Computed values

Task: estimate the WC result for cubic LiAg2Sb [Fm-3m].
Answer: electronic density of states near the Fermi level (within about 0.2 eV) 0.120 states/eV per atom

Task: estimate the PBEsol result for tetragonal KCo2SbAs [I4mm].
Answer: electronic density of states near the Fermi level (within about 0.2 eV) 0.445 states/eV per atom

Task: estimate the PBE result for trigonal InGaNAs [P3m1] (uniaxial strain ∥ [0001]: +2%).
Answer: electronic density of states near the Fermi level (within about 0.2 eV) 0.118 states/eV per atom

Q: What does LDA give for trigonal HfCrTaN3 [P3m1]?
A: The electronic density of states near the Fermi level (within about 0.2 eV) is 0.387 states/eV per atom, the spin polarisation of the electronic states near the Fermi level is -10.78 % and the largest local magnetic moment (spin contribution) is 1.786 Bohr magnetons.

Task: estimate the PBE result for Fe2PtPdNi4 [Pmmm].
Answer: electronic density of states near the Fermi level (within about 0.2 eV) 0.767 states/eV per atom, spin polarisation of the electronic states near the Fermi level -61.03 % and largest local magnetic moment (spin contribution) 2.954 Bohr magnetons

Q: What does r2SCAN give for rhombohedral ZrMoN2 [R-3m]?
A: The electronic density of states near the Fermi level (within about 0.2 eV) is 0.513 states/eV per atom and the average Fermi velocity is 4.845 10⁵ m/s.

Q: What does PBE give for orthorhombic FeCo2Ni [Cmmm]?
A: The electronic density of states near the Fermi level (within about 0.2 eV) is 0.947 states/eV per atom, the average Fermi velocity is 2.863 10⁵ m/s, the spin polarisation of the electronic states near the Fermi level is -68.11 % and the largest local magnetic moment (spin contribution) is 2.561 Bohr magnetons.

Q: What does PBE give for trigonal MoSiC2 [P3m1]?
A: The electronic density of states near the Fermi level (within about 0.2 eV) is 0.447 states/eV per atom.